Relaxed structures from a DFT study of a Si vacancy near the interface of Si4O5N2 on Si(001)

They can include metastable forms and reference structures, such as a clean host or a free molecule. Learned potentials proposed many of the starting structures, and made any amorphous part.

A periodic cell (H12N44O108Si307, charge +2), relaxed in HSE06:
471
Lattice="11.5491 11.5491 0 -11.5491 11.5491 0 -0.5436 -0.5228 28.8671" pbc="T T T"
O -0.635 7.29 0.125
O -0.636 18.81 0.149
O -11.154 11.355 0.337
O 0.398 11.358 0.342
O -8.244 11.321 0.351
O 3.303 11.32 0.354
Si -1.244 11.414 0.526
Si 10.303 11.416 0.527
Si -2.247 3.83 0.569
O 5.148 6.036 0.622
Si -6.604 11.246 0.637
Si 4.945 11.252 0.633
Si -2.244 15.37 0.551
O 5.168 17.585 0.622
Si 2.188 3.569 0.67
Si -6.963 7.542 0.684
Si 4.575 7.546 0.683
Si 2.206 15.125 0.681
Si -6.379 14.839 0.837
Si 5.183 14.847 0.826
Si -2.07 7.444 0.976
Si -2.071 18.992 0.993
Si 2.286 19.14 1.048
Si 2.279 7.593 1.055
Si -9.7 11.355 1.146
Si 1.85 11.358 1.151
Si -1.979 13.337 1.831
Si 9.57 13.339 1.834
O -5.993 8.079 1.876
O 5.562 8.083 1.862
Si -1.988 9.568 1.972
Si 9.566 9.571 1.977
Si 1.802 5.529 2.053
Si -6.065 13.01 2.146
Si 5.488 13.017 2.138
Si -6.08 16.787 2.055
Si 5.479 16.788 2.058
Si 1.814 17.082 2.061
Si -2.159 5.519 2.219
Si -2.153 17.056 2.214
Si -6.01 9.67 2.311
Si 5.542 9.672 2.303
Si -9.701 13.383 2.254
Si 1.857 13.387 2.258
Si 1.827 9.433 2.413
Si 1.828 20.978 2.407
Si -3.963 13.274 3.275
Si 7.587 13.276 3.275
Si -0.186 1.866 3.431
Si -4.141 5.608 3.426
Si -0.144 5.564 3.439
Si -3.924 9.657 3.406
Si 7.626 9.654 3.403
Si -0.184 13.414 3.426
Si -4.143 17.147 3.417
Si -0.141 17.111 3.438
Si 3.656 5.563 3.532
Si -0.207 9.457 3.533
Si 3.667 17.119 3.536
Si -0.202 21.009 3.535
Si -7.842 13.276 3.654
Si 3.715 13.281 3.654
Si -7.85 9.576 3.769
Si 3.704 9.58 3.767
Si -4.038 7.614 4.717
Si 7.506 7.607 4.708
Si -4.046 15.201 4.748
Si 7.512 15.207 4.748
Si -0.186 7.5 4.826
Si -3.963 11.492 4.838
Si -0.181 11.454 4.796
Si 7.59 11.49 4.832
Si 11.371 11.457 4.803
Si -0.186 19.049 4.823
Si -0.162 3.712 4.875
Si 3.704 7.521 4.89
Si -7.838 15.237 4.942
Si 3.717 15.244 4.941
Si -0.164 15.258 4.872
Si 3.716 19.072 4.9
Si -7.897 11.456 5.084
Si 3.66 11.463 5.083
Si -2.131 7.539 6.149
Si -2.137 19.087 6.139
Si -2.122 3.714 6.178
Si 1.741 7.541 6.2
Si -5.886 7.568 6.207
Si 5.647 7.559 6.194
Si -2.065 11.452 6.207
Si 9.483 11.456 6.208
Si -5.892 15.224 6.244
Si 1.755 15.241 6.247
Si 5.666 15.239 6.238
Si -2.129 15.255 6.172
Si 1.745 19.09 6.195
Si 1.754 3.694 6.255
Si -9.876 11.449 6.277
Si -5.881 11.439 6.26
Si 1.673 11.443 6.267
Si 5.678 11.446 6.256
Si -2.088 9.483 7.522
Si 1.712 9.481 7.548
Si 9.449 9.484 7.512
Si -2.123 17.188 7.543
Si 1.72 21.03 7.543
Si -2.08 1.811 7.586
Si 1.728 1.798 7.639
Si -5.872 5.643 7.58
Si -2.113 5.644 7.559
Si 1.751 5.64 7.596
Si -5.902 9.487 7.585
Si 5.621 9.484 7.564
Si -5.915 13.328 7.645
Si 1.727 13.34 7.622
Si 5.66 13.347 7.631
Si -2.09 13.352 7.583
Si -5.899 17.185 7.57
Si 1.756 17.189 7.586
Si 3.697 5.65 8.939
Si -0.184 5.655 8.948
Si -7.886 9.509 8.875
Si -3.97 9.485 8.946
Si -0.184 9.498 8.922
Si 3.647 9.5 8.882
Si 7.544 9.496 8.912
Si 3.689 13.319 8.92
Si -0.188 17.197 8.926
Si 3.714 17.201 8.918
Si -0.185 21.042 8.902
Si -0.181 1.801 8.983
Si -3.982 5.654 8.985
Si -7.879 13.339 8.967
Si -3.988 13.3 8.984
Si -0.184 13.347 8.969
Si 7.582 13.36 8.992
Si -4.007 17.19 8.95
Si -0.168 -0.155 10.308
Si -0.175 3.725 10.321
Si 3.653 3.726 10.324
Si -7.872 7.613 10.259
Si -3.962 7.588 10.343
Si -0.161 7.606 10.303
Si 3.653 7.606 10.281
Si 7.538 7.588 10.285
Si -7.873 11.392 10.289
Si -0.168 11.407 10.321
Si 3.664 11.395 10.276
Si 7.54 11.405 10.306
Si -4.025 15.246 10.279
Si 3.695 15.246 10.252
Si -0.175 15.269 10.296
Si -0.167 19.149 10.274
Si -3.959 3.743 10.355
Si -3.961 11.366 10.369
Si -5.944 7.672 11.615
Si 5.585 7.663 11.613
Si -5.95 11.377 11.649
Si 5.578 11.406 11.63
Si -5.949 15.247 11.635
Si -2.116 15.218 11.619
Si 1.779 15.245 11.621
Si 5.612 15.243 11.615
Si 1.758 19.128 11.65
Si -2.081 19.169 11.63
Si -2.029 3.736 11.746
Si 1.713 3.734 11.719
Si -2.022 7.617 11.728
Si 1.739 7.599 11.703
Si -9.778 11.389 11.676
Si 1.766 11.424 11.674
Si 9.46 11.394 11.671
Si -2.025 11.367 11.771
Si -6.016 5.696 12.824
Si -2.079 17.185 12.85
Si 5.523 5.698 12.859
Si -2.115 1.758 13.037
Si 1.743 1.768 13.043
Si -5.942 13.295 12.984
Si 5.563 13.315 12.986
Si 1.752 13.351 13.036
Si 1.756 17.163 12.959
Si -1.917 5.705 13.075
Si 1.658 5.679 13.101
Si -9.73 9.479 13.074
Si -5.896 9.531 13.117
Si 1.824 9.526 13.079
Si 5.662 9.548 13.071
Si 9.456 9.505 13.079
Si -2.1 13.339 13.059
Si -1.956 9.455 13.227
Si -4.027 5.752 14.01
Si -4.053 17.35 14.049
Si -0.218 17.022 14.247
Si 3.651 5.677 14.315
Si 3.701 17.23 14.297
Si -0.198 1.695 14.396
Si 3.759 9.515 14.45
Si -7.844 13.33 14.359
Si -4.06 13.293 14.388
Si -0.174 13.334 14.411
Si 7.47 13.254 14.351
Si 3.677 13.393 14.4
Si -0.137 20.977 14.388
Si -7.817 9.461 14.516
Si 7.56 9.633 14.515
Si -3.942 9.662 14.524
Si 0.042 9.422 14.637
Si -0.125 5.726 14.818
Si -4.264 3.834 15.246
Si -4.236 15.434 15.285
Si -4.078 7.547 15.489
Si -0.161 18.936 15.537
Si 7.443 7.563 15.601
Si 3.668 3.739 15.687
Si 3.586 15.37 15.732
Si -7.814 7.475 15.85
Si 3.586 7.534 15.762
Si -11.759 11.322 15.807
Si -0.157 11.438 15.804
Si -7.79 11.46 15.796
Si 3.739 11.482 15.764
Si -0.279 15.206 15.83
Si -0.348 3.541 15.853
Si 7.611 11.544 16.046
Si -3.922 11.557 16.07
Si 1.114 7.755 16.177
Si -2.568 3.743 16.736
Si -2.196 6.918 16.725
Si -2.502 15.425 16.748
Si -5.944 16.001 16.808
Si 5.599 15.975 16.781
Si -2.125 18.645 16.78
Si -5.771 6.772 16.938
Si 1.672 18.435 16.919
Si 1.726 3.346 16.964
Si 5.65 6.817 16.97
Si -9.795 11.613 17.01
Si 1.778 11.844 16.98
H -9.791 13.239 16.963
H 1.838 13.34 16.985
Si 1.684 15.937 17.061
Si -5.97 11.52 17.32
Si 5.553 11.528 17.273
N -2.366 5.328 17.387
N -2.288 16.991 17.411
Si -1.858 11.522 17.455
Si 9.652 11.506 17.481
O 1.08 8.094 17.802
O 8.231 14.208 17.754
O -3.273 14.318 17.767
O 5.319 10.114 18.12
O -6.213 10.113 18.184
O 1.393 19.408 18.218
N -1.79 7.55 18.283
O -2.012 10.162 18.332
O -5.534 15.499 18.343
O 6.027 15.486 18.32
N -5.914 12.896 18.438
N 5.591 12.88 18.42
N -1.814 19.194 18.408
O -1.297 1.107 18.524
O 2.027 3.588 18.532
O -5.26 6.965 18.481
O 6.233 6.96 18.496
O 9.425 10.239 18.462
O 1.961 15.277 18.542
O -1.37 12.641 18.567
Si 6.835 14.109 18.606
Si -4.661 14.153 18.611
Si -1.9 5.934 18.906
Si -1.872 17.568 18.947
O 3.271 8.677 19.208
Si 1.65 8.422 19.319
Si -2.137 8.895 19.317
Si 1.811 11.532 19.289
O -0.498 5.309 19.383
Si 4.338 9.903 19.419
Si -9.702 11.483 19.398
Si -2.208 20.487 19.425
Si -7.118 9.928 19.545
O -0.44 17.011 19.452
O -8.136 8.665 19.578
N -7.991 11.434 19.611
N 3.515 11.425 19.577
Si 1.807 19.912 19.689
Si 4.49 12.84 19.791
Si -7.005 12.853 19.815
N 1.04 1.463 19.949
Si -4.417 7.077 19.865
N -3.721 8.668 19.932
N 1.119 10.009 19.88
N 1.007 13.039 19.92
Si -4.447 18.591 19.877
Si -0.696 1.298 20.039
N 7.751 8.649 19.997
N -10.374 9.982 20.045
Si 1.888 14.591 20.015
Si 1.934 3 20.063
N -3.083 5.934 20.098
Si -0.712 12.844 20.057
O 7.353 13.839 20.1
O -4.163 13.872 20.11
N -3.091 17.469 20.115
O 1.25 7.098 20.263
O -1.142 8.973 20.641
N -8.068 14.04 20.61
N 3.442 14.055 20.555
Si 0.412 5.701 20.677
O 5.301 9.593 20.683
O 1.341 18.647 20.667
O -1.2 20.571 20.745
O -6.099 9.693 20.769
O 7.445 11.208 20.798
O -3.974 11.251 20.77
Si 0.417 17.252 20.815
O -1.409 2.468 20.898
O 1.334 4.324 20.883
H 6.104 6.803 20.921
H -5.417 6.89 20.915
O -0.954 11.5 20.911
O 10.595 11.52 20.903
O -1.416 14.012 20.93
Si -4.493 9.74 21.02
Si 6.896 9.701 21.028
O 1.29 15.842 20.958
Si -0.086 10.156 21.103
Si -4.494 12.725 21.23
Si 6.992 12.709 21.232
Si -0.117 21.721 21.183
N -6.174 12.679 21.348
N 5.313 12.687 21.338
Si -2.529 5.652 21.708
Si -2.563 17.197 21.73
N -0.778 5.905 21.953
N -0.827 17.432 22.02
H -8.616 12.013 22.101
H 2.842 12.073 22.071
Si -7.653 13.117 22.105
Si 3.83 13.154 22.069
O -2.899 4.153 22.177
O -2.94 15.701 22.205
Si -2.317 2.652 22.259
Si -2.313 14.22 22.288
O 7.966 13.19 22.427
O -3.469 6.691 22.515
O -4.196 9.252 22.542
O -3.565 13.192 22.459
O -3.494 18.247 22.535
O 7.176 9.239 22.564
O 0.612 10.303 22.573
O -11.008 10.353 22.66
Si -4.323 7.819 23.293
Si 7.165 7.796 23.308
O 5.593 7.372 23.377
O -5.914 7.463 23.35
O -1.421 2.422 23.57
O 3.924 13.584 23.635
O -1.418 14.024 23.603
H 1.293 4.788 23.686
Si -0.583 6.184 23.667
O -7.593 13.567 23.662
H 1.185 16.24 23.734
Si -0.616 17.717 23.716
O -0.765 7.764 24.02
Si 1.013 10.858 24.087
O -0.764 19.297 24.078
Si -10.55 10.875 24.162
H -4.484 4.379 24.313
N 0.848 5.473 24.28
O -8.32 8.087 24.34
O 3.211 8.073 24.339
O 2.498 11.484 24.347
N 0.828 17.001 24.295
O -1.913 5.558 24.381
O -9.052 11.485 24.373
H -4.502 15.924 24.353
O -1.944 17.096 24.428
O 0.012 12.057 24.482
O 0.029 0.534 24.596
Si -6.836 7.518 24.684
Si 4.683 7.492 24.709
Si -1.079 1.646 24.947
N -3.721 7.753 24.892
Si -7.973 12.571 24.938
Si 3.569 12.58 24.91
Si -1.044 13.188 24.932
N -3.754 19.303 24.902
N -4.435 4.951 25.142
N 0.873 9.473 25.08
N 0.878 21.02 25.125
N -4.462 16.507 25.175
O -6.929 6.027 25.35
Si -3.164 6.089 25.278
Si -0.65 8.75 25.314
Si -3.193 17.646 25.306
O 4.582 6.02 25.41
O -1.77 9.899 25.449
O -6.647 11.794 25.436
O 4.898 11.805 25.413
Si -0.645 20.294 25.359
Si -9.354 8.481 25.547
Si 2.18 8.488 25.539
O 9.78 9.894 25.474
O 9.206 12.448 25.622
O -2.305 12.454 25.631
N -6.171 8.616 25.828
N 5.352 8.615 25.829
Si 1.337 5.537 25.943
Si 1.329 17.076 25.948
O -0.543 2.754 25.98
Si -4.489 8.832 26.026
Si 7.033 8.831 26.034
N -4.276 10.555 26.037
N 7.258 10.551 26.038
O -0.447 14.254 25.979
O -8.514 13.492 26.147
O 3.038 13.497 26.131
Si -5.807 5.141 26.151
O 1.8 7.061 26.209
Si -5.825 16.692 26.189
O 1.799 18.6 26.198
Si -2.643 11.005 26.269
Si 8.889 11 26.274
O 2.459 4.449 26.366
O 2.464 16.003 26.372
O -0.652 7.888 26.672
O -8.594 9.342 26.669
O 2.932 9.362 26.658
Si -5.625 11.459 26.67
Si 5.909 11.464 26.654
O -0.649 19.438 26.722
N -6.462 15.221 26.81
N 5.096 15.227 26.79
N -2.673 6.153 26.9
N -2.688 17.718 26.924
N -0.007 5.235 26.979
Si -8.158 14.838 27.018
Si 3.401 14.838 27.006
N -0.017 16.77 26.987
Si -7.095 9.088 27.187
Si 4.427 9.099 27.183
Si -0.406 3.601 27.344
O -5.084 12.844 27.314
O 6.454 12.846 27.3
Si -0.398 15.127 27.337
O -5.242 6.022 27.402
Si -1.088 6.5 27.393
O -5.254 17.575 27.436
Si -1.095 18.037 27.413
O -4.08 8.368 27.53
O 7.441 8.377 27.544
Si -3.908 6.785 27.917
N -6.457 10.529 27.895
N 5.074 10.539 27.883
O -2.319 10.994 27.86
O 9.216 11.005 27.866
Si -5.493 14.294 27.946
Si 6.066 14.302 27.93
Si -3.922 18.348 27.941
O 0.7 2.842 28.23
O 4.358 7.904 28.25
O -1.721 15.076 28.229
O -1.682 3.588 28.301
O -7.157 7.891 28.251
O 0.687 14.399 28.27
O -4.129 3.418 28.503
O -4.155 14.977 28.536
H 1.213 7.3 28.566
H 1.215 18.841 28.559
N -8.377 14.551 28.735
N 3.183 14.554 28.726

A periodic cell (H12N44O108Si307, charge +1, net moment 1 μB), relaxed in HSE06:
471
Lattice="11.5491 11.5491 0 -11.5491 11.5491 0 -0.5436 -0.5228 28.8671" pbc="T T T"
O -0.625 7.293 0.123
O -0.639 18.804 0.138
O 3.304 11.317 0.348
O -11.153 11.352 0.334
O 0.401 11.356 0.337
O -8.244 11.319 0.354
Si -1.241 11.412 0.522
Si 10.303 11.409 0.53
Si -2.244 15.365 0.544
Si -2.243 3.826 0.568
O 5.15 6.034 0.615
Si -6.603 11.248 0.64
Si 4.946 11.247 0.626
O 5.159 17.582 0.622
Si 2.185 3.571 0.665
Si -6.967 7.541 0.687
Si 4.579 7.545 0.675
Si 2.203 15.121 0.681
Si -6.383 14.84 0.831
Si 5.179 14.841 0.83
Si -2.057 7.443 0.981
Si 2.283 7.593 1.05
Si -2.073 18.99 0.984
Si -9.701 11.354 1.146
Si 1.853 11.356 1.148
Si 2.283 19.137 1.051
O 5.571 8.082 1.848
Si -1.975 13.335 1.826
Si 9.574 13.336 1.833
O -5.991 8.076 1.874
Si 1.804 5.529 2.049
Si -1.979 9.568 1.972
Si -6.078 16.787 2.049
Si -1.98 21.114 1.977
Si -6.063 13.013 2.143
Si 5.49 13.01 2.137
Si 5.478 16.785 2.057
Si 1.815 17.078 2.061
Si -2.151 5.516 2.219
Si -2.15 17.054 2.205
Si -6.005 9.668 2.31
Si 5.548 9.67 2.296
Si -9.7 13.383 2.25
Si 1.859 13.383 2.257
Si 1.832 9.431 2.41
Si 1.829 20.977 2.408
Si -3.959 13.272 3.271
Si 7.59 13.274 3.272
Si -0.183 1.864 3.43
Si -4.137 5.604 3.422
Si -0.138 5.562 3.44
Si -3.917 9.651 3.402
Si 7.63 9.653 3.401
Si -0.181 13.411 3.425
Si -4.138 17.143 3.411
Si -0.139 17.108 3.435
Si 3.66 5.564 3.526
Si -0.199 9.456 3.534
Si 3.669 17.115 3.536
Si -0.199 21.006 3.536
Si -7.84 13.276 3.65
Si 3.718 13.277 3.652
Si -7.847 9.574 3.766
Si 3.711 9.577 3.761
Si -4.031 7.609 4.716
Si 7.513 7.604 4.703
Si -4.038 15.199 4.744
Si 7.516 15.204 4.748
Si -0.179 7.498 4.826
Si -3.953 11.487 4.83
Si -0.171 11.452 4.797
Si 7.597 11.489 4.83
Si 11.376 11.454 4.801
Si -0.18 19.046 4.823
Si -0.157 3.71 4.874
Si 3.711 7.52 4.887
Si -7.834 15.238 4.936
Si 3.722 15.239 4.939
Si -0.159 15.255 4.87
Si 3.72 19.069 4.897
Si -7.892 11.456 5.078
Si 3.668 11.458 5.081
Si -2.123 7.536 6.148
Si -2.131 19.085 6.138
Si -2.117 3.713 6.177
Si 1.75 7.54 6.199
Si -5.882 7.563 6.204
Si 5.656 7.559 6.189
Si -5.871 11.432 6.246
Si -2.057 11.447 6.204
Si 9.489 11.456 6.207
Si -5.886 15.225 6.233
Si 1.761 15.237 6.247
Si 5.669 15.234 6.238
Si -2.122 15.251 6.171
Si 1.75 19.087 6.194
Si 1.76 3.694 6.253
Si -9.87 11.448 6.273
Si 1.684 11.44 6.268
Si 5.686 11.446 6.253
Si -2.079 9.48 7.521
Si 1.723 9.478 7.55
Si 9.457 9.483 7.51
Si -2.115 17.185 7.541
Si 1.727 21.03 7.54
Si -2.072 1.811 7.587
Si 1.736 1.797 7.634
Si -5.869 5.639 7.578
Si -2.106 5.641 7.559
Si 1.761 5.639 7.595
Si -5.897 9.484 7.577
Si 5.633 9.485 7.56
Si -5.903 13.323 7.622
Si -2.077 13.345 7.581
Si 1.742 13.337 7.625
Si 5.667 13.343 7.634
Si -5.89 17.185 7.564
Si 1.764 17.185 7.585
Si 3.711 5.647 8.933
Si -0.174 5.652 8.949
Si -7.879 9.504 8.872
Si -3.967 9.483 8.937
Si -0.173 9.49 8.924
Si 3.663 9.501 8.88
Si 7.554 9.497 8.911
Si -7.859 13.326 8.944
Si 3.7 13.315 8.933
Si -3.999 17.19 8.948
Si -0.181 17.194 8.923
Si 3.719 17.195 8.92
Si -0.177 21.044 8.9
Si -0.171 1.806 8.984
Si -3.979 5.653 8.98
Si -3.983 13.302 8.966
Si -0.169 13.334 8.969
Si 7.589 13.362 8.991
Si -0.159 -0.151 10.306
Si -0.154 3.727 10.329
Si 3.689 3.704 10.294
Si -7.865 7.61 10.258
Si -3.963 7.588 10.334
Si -0.153 7.6 10.309
Si 3.668 7.607 10.275
Si 7.545 7.589 10.284
Si -7.867 11.391 10.282
Si -3.971 11.375 10.347
Si -0.157 11.394 10.327
Si 3.669 11.388 10.289
Si 7.549 11.407 10.305
Si -4.008 15.243 10.27
Si 3.714 15.245 10.265
Si -0.158 15.261 10.288
Si -0.159 19.15 10.268
Si -3.945 3.745 10.354
Si -5.941 7.675 11.614
Si 5.597 7.662 11.616
Si -5.949 11.376 11.645
Si 5.591 11.411 11.634
Si -5.926 15.241 11.627
Si -2.097 15.211 11.607
Si 1.788 15.232 11.623
Si 5.635 15.263 11.628
Si 1.764 19.124 11.646
Si -2.07 19.172 11.624
Si 1.772 3.707 11.684
Si -2.019 3.755 11.746
Si -2.03 7.615 11.716
Si 1.762 7.58 11.694
Si -9.769 11.388 11.675
Si -2.044 11.379 11.739
Si 1.773 11.386 11.7
Si 9.47 11.405 11.669
Si -2.044 17.179 12.83
Si -5.962 5.717 12.851
Si 5.563 5.692 12.858
Si -2.106 1.773 13.035
Si 1.767 5.633 13.048
Si -9.79 13.314 13.046
Si -5.931 13.292 12.981
Si -2.094 13.335 13.048
Si 1.748 13.332 13.04
Si 5.579 13.326 12.986
Si 1.781 17.157 12.952
Si -1.895 5.719 13.087
Si -9.729 9.478 13.07
Si -5.907 9.534 13.114
Si 1.812 9.479 13.117
Si 9.462 9.513 13.07
Si 5.657 9.55 13.075
Si -2.028 9.481 13.179
Si -4.006 17.334 14.031
Si -3.989 5.808 14.07
Si -0.192 17.018 14.237
Si 3.713 5.688 14.335
Si 3.724 17.243 14.29
Si -0.192 1.714 14.398
Si -7.827 13.33 14.365
Si -4.047 13.278 14.384
Si -0.183 13.314 14.42
Si 7.482 13.28 14.359
Si 3.682 13.405 14.386
Si -0.134 20.983 14.385
Si -7.823 9.457 14.517
Si 3.762 9.504 14.479
Si -3.981 9.638 14.534
Si 7.569 9.638 14.506
Si 0.015 5.673 14.645
Si -0.068 9.432 14.561
Si -4.256 3.862 15.255
Si -4.206 15.418 15.27
Si -0.114 18.934 15.524
Si -4.022 7.572 15.613
Si -3.997 19.104 15.57
Si 3.7 3.742 15.691
Si 3.732 11.498 15.744
Si 3.597 15.381 15.717
Si -0.344 3.582 15.834
Si 3.874 7.531 15.787
Si -11.766 11.332 15.801
Si -0.209 11.405 15.808
Si -7.792 11.456 15.8
Si -0.265 15.202 15.819
Si -7.803 7.476 15.86
Si 7.605 11.552 16.04
Si -3.936 11.541 16.069
Si 0.085 7.666 16.175
Si -2.48 15.421 16.742
Si -2.569 3.853 16.755
Si -2.089 7.121 16.839
Si -5.898 15.991 16.799
Si 5.595 16.001 16.783
Si -2.054 18.643 16.769
Si 1.732 3.371 16.94
Si 5.808 6.788 16.928
Si 1.752 11.84 16.932
H -9.795 13.252 16.946
H 1.781 13.338 16.933
Si 1.697 18.437 16.912
Si -5.777 6.802 16.959
Si -9.803 11.631 17
Si 1.697 15.941 17.044
Si -5.976 11.522 17.331
Si 5.538 11.531 17.255
N -2.376 5.437 17.379
N -2.26 16.991 17.401
Si -1.9 11.48 17.497
Si 9.639 11.51 17.476
O 0.979 8.037 17.594
O -3.309 2.75 17.784
O -3.252 14.319 17.767
O 5.274 10.103 18.071
O -6.205 10.133 18.23
O 1.394 19.408 18.211
O -5.503 15.502 18.344
O 5.984 15.482 18.323
O -2.112 10.161 18.427
N -5.92 12.911 18.436
N 5.588 12.87 18.415
N -1.793 19.194 18.407
O -1.325 1.111 18.526
O 2.015 3.6 18.514
O 6.274 6.944 18.488
O -5.332 6.985 18.528
N -1.876 7.568 18.514
O 9.421 10.237 18.454
O 1.972 15.278 18.525
O -1.39 12.62 18.58
Si -4.644 14.148 18.607
Si 6.828 14.126 18.603
Si -1.855 17.566 18.939
Si -2.018 5.926 18.954
Si 1.518 8.398 19.133
O 3.155 8.681 19.075
Si 1.769 11.521 19.233
Si 4.265 9.865 19.346
O -0.633 5.227 19.413
Si -9.722 11.504 19.385
O -0.425 17.007 19.446
Si -2.209 20.486 19.418
Si -2.226 8.916 19.464
O -8.148 8.688 19.579
Si -7.14 9.959 19.57
N 3.474 11.401 19.551
N -8.011 11.466 19.609
Si 1.798 19.923 19.68
N 1.015 9.995 19.776
Si 4.47 12.808 19.774
Si -7.021 12.886 19.807
N 1.014 1.481 19.94
Si -4.501 7.062 19.922
N 0.996 13.044 19.884
Si -4.426 18.573 19.87
Si -0.72 1.308 20.038
Si 1.906 3.021 20.046
N 7.751 8.637 19.986
N -10.388 9.996 20.033
Si 1.889 14.586 19.993
N -3.212 5.864 20.142
O 1.133 7.089 20.122
N -3.812 8.657 20.055
Si -0.718 12.857 20.057
O -4.143 13.848 20.102
O 7.326 13.83 20.102
N -3.069 17.46 20.11
N 3.435 14.038 20.538
Si 0.332 5.696 20.629
O 5.249 9.529 20.6
N -8.095 14.068 20.604
O 1.341 18.655 20.664
O -1.207 20.576 20.745
O -1.224 9.033 20.777
O -6.175 9.742 20.842
O -4.01 11.242 20.842
O 7.395 11.183 20.759
Si 0.43 17.252 20.807
O -1.443 2.467 20.904
O 1.297 4.346 20.855
H 6.12 6.777 20.908
O 10.584 11.528 20.905
O -1.42 14.036 20.922
O 1.303 15.841 20.945
H -5.513 6.871 20.963
Si 6.84 9.675 20.98
O -0.936 11.541 20.956
Si -4.573 9.749 21.11
Si -0.093 10.173 21.099
Si -4.508 12.736 21.245
Si 6.962 12.684 21.214
Si -0.125 21.729 21.176
N 5.284 12.646 21.328
N -6.191 12.726 21.343
Si -2.588 5.627 21.726
Si -2.55 17.2 21.725
N -0.826 5.904 21.944
N -0.814 17.429 22.017
H -8.637 12.039 22.095
H 2.803 12.079 22.067
Si -7.676 13.145 22.096
Si 3.81 13.141 22.053
O -2.934 4.13 22.232
O -2.938 15.712 22.215
Si -2.351 2.629 22.265
Si -2.315 14.23 22.284
O 7.941 13.149 22.414
O -3.491 6.691 22.549
O 7.106 9.226 22.527
O 0.676 10.313 22.538
O -3.578 13.218 22.468
O -3.483 18.258 22.522
O -4.275 9.271 22.634
O -11.014 10.354 22.656
Si -4.351 7.808 23.328
Si 7.149 7.792 23.285
O 5.586 7.337 23.372
O -5.934 7.42 23.379
O -1.449 2.39 23.572
H 1.331 4.863 23.639
O 3.918 13.58 23.619
O -1.412 14.021 23.595
Si -0.607 6.185 23.651
O -7.607 13.578 23.66
H 1.21 16.26 23.724
Si -0.611 17.717 23.71
O -0.787 7.766 24.008
Si 1.026 10.853 24.066
O -0.764 19.298 24.07
Si -10.552 10.872 24.157
H -4.49 4.375 24.333
N 0.828 5.474 24.267
O 3.207 8.062 24.328
H -4.51 15.932 24.338
N 0.833 17.003 24.296
O -1.918 5.557 24.399
O -8.33 8.078 24.355
O -9.053 11.482 24.368
O 2.506 11.478 24.353
O -1.942 17.101 24.422
O 0.013 12.045 24.463
O 0.028 0.527 24.602
Si -6.851 7.505 24.709
Si 4.677 7.48 24.701
Si -1.084 1.636 24.949
N -3.736 7.745 24.92
Si -7.977 12.572 24.93
Si 3.572 12.583 24.901
Si -1.039 13.177 24.918
N -3.762 19.308 24.88
N 0.87 9.466 25.057
N 0.873 21.019 25.124
N -4.443 4.949 25.161
N -4.467 16.511 25.164
Si -3.17 6.086 25.294
Si -0.656 8.748 25.299
Si -3.197 17.652 25.291
O -6.944 6.023 25.392
O 4.572 6.014 25.413
O -1.774 9.896 25.445
O -6.648 11.797 25.43
O 4.904 11.814 25.406
Si -0.649 20.291 25.353
Si 2.174 8.48 25.525
O 9.774 9.888 25.473
Si -9.364 8.479 25.557
O -2.303 12.448 25.62
O 9.207 12.442 25.641
N -6.181 8.617 25.839
N 5.345 8.611 25.815
Si 1.327 5.532 25.926
O -0.543 2.751 25.973
Si -4.499 8.83 26.044
Si 7.026 8.829 26.018
N 7.254 10.548 26.032
N -4.279 10.552 26.045
O -0.44 14.239 25.973
Si 1.328 17.073 25.951
O -8.517 13.486 26.147
O 3.041 13.498 26.124
Si -5.809 5.139 26.174
O 1.799 7.053 26.199
Si -5.828 16.689 26.183
O 1.793 18.598 26.211
Si -2.644 11.003 26.264
Si 8.885 10.991 26.279
O 2.451 4.443 26.351
O 2.46 15.999 26.379
O 2.925 9.356 26.645
Si 5.908 11.464 26.65
O -0.652 7.886 26.66
O -8.606 9.344 26.679
Si -5.629 11.46 26.667
O -0.651 19.432 26.713
N -6.466 15.218 26.803
N 5.096 15.221 26.8
N -2.676 6.153 26.914
N -2.694 17.721 26.91
N -0.012 5.233 26.969
Si -8.163 14.837 27.01
Si 3.4 14.834 27.009
N -0.025 16.762 26.979
Si -7.105 9.093 27.194
Si 4.421 9.096 27.17
Si -0.409 3.599 27.335
O -5.087 12.845 27.309
O 6.455 12.84 27.307
Si -0.401 15.117 27.328
O -5.241 6.017 27.425
Si -1.087 6.501 27.39
O -5.257 17.57 27.431
Si -1.101 18.031 27.402
O 7.433 8.374 27.528
O -4.092 8.37 27.551
Si -3.908 6.786 27.933
N -6.463 10.534 27.894
N 5.068 10.535 27.872
O -2.315 10.995 27.856
O 9.209 10.985 27.871
Si -5.498 14.294 27.942
Si 6.064 14.294 27.938
Si -3.925 18.348 27.931
O 0.695 2.844 28.227
O 4.355 7.901 28.238
O -1.729 15.064 28.212
O -1.688 3.582 28.289
O -7.166 7.895 28.257
O 0.683 14.397 28.27
O -4.132 3.411 28.513
O -4.16 14.976 28.534
H 1.22 7.301 28.559
H 1.212 18.836 28.562
N 3.18 14.546 28.727
N -8.38 14.554 28.728
